InHg2AgSe4 (I-42m, No. 121) was studied in mBEEF, where its volume equals 29 Å³/atom. the Tl3Cs2Cl5 (010) surface (C2/m, No. 12) (6.8-Å-thick slab) was studied in DFT-r2SCAN, where its electron affinity equals 1.6 eV.